Ga vacancy decorated with 3 H near the a-Al<sub>2</sub>O<sub>3</sub>/a-InGaZnO<sub>4</sub> heterointerface, within non-crystalline InGaZnO<sub>4</sub>, 0.4 Å from interface no. 1; HISS (remark: one site in one model; includes a wider rearrangement of the stack; not checked against measurements); E<sub>B</sub> (positive = exothermic binding) from 3 atomic H, same charge +2 on both sides of the reaction: 12.89 eV; E<sub>B</sub> (positive = exothermic binding) from 3 atomic H, same charge +1 on both sides of the reaction: 11.85 eV; E<sub>B</sub> (positive = exothermic binding) from 3 atomic H, same charge 0 on both sides of the reaction: 13.81 eV; E<sub>B</sub> (positive = exothermic binding) from 3 atomic H, midgap E<sub>F</sub> in a-InGaZnO<sub>4</sub>: 12.96 eV
a Si vacancy with added 3 H near the interface of SiO2 on Si(001) (model 3), 3.4 Å into the Si from interface 1; DFT-r2SCAN (remark: one site in one model; a nearby site is lower; a lower state of another sort isn't counted; includes a wider rearrangement of the stack; not checked against measurements); E<sub>B</sub> (positive = exothermic binding) from 3 atomic H, same charge 0 on both sides of the reaction: 8.94 eV; binding energy (positive if bound) relative to 3 free H atoms (Fermi level at the VBM of Si): 8.94 eV; binding energy (positive if bound) relative to 3 free H atoms (Fermi level at mid-gap of Si): 8.94 eV